First-principles data

According to HSE06, the (101) surface of V3B2 (P4/mbm) (9.2 Å film) has a work function of 3.80 eV.